First-principles data

We ran PBEsol on Mg2Y3In (space group P-3m1) and found that its volume per atom is 26.0 Å3/atom.
When MgPd₂Zn₃ (space group P6/mmm) is calculated with HSEsol, the computed E_gap is 0.00 eV.
We ran PET-OMat-S (machine-learned potential) on NaTbO₂ (space group I4₁/amd) (+1% equibiaxial strain in (001)) and found that its E_strain is 1.882 meV per atom and its mean in-plane stress (negative in compression) is 2.117 GPa.
When Hg₃Zn₂STe₄ (space group Cm) is calculated with GW (G0W0 from r2SCAN), the computed direct gap Eg,dir is 0.587 eV.